Crystal  Case  Method  Remark  Final-state Bader charge of Hf, including the core-hole charge [e]
fluorinated monoclinic HfO$_{2}$($\bar{1}$11) surface (18.3 F/nm²)  surface Hf atom (bonded to 4 F and 4 O; 2.2 Å below the adsorbate-free surface's top heavy atom) beside intact adsorbed SiH2(NHtBu)2, coverage 0.76 per nm²  r2SCAN on r2SCAN+rVV10 geometries  the surface is metastable, as it has a lower form; a bond of the surface opens; less sure, as electrons probably drifted into a level that the hole pulls down  2.83